DFT results

When MnCdAl4O8 in F-43m is calculated with HSE06+BSE, the n(589 nm) with excitonic effects is 1.809.

When Pb$_2$GeBr$_6$ in P$\bar{3}$1m, no. 162 is calculated with G0W0+BSE, the n(589 nm) with excitonic effects is 2.434.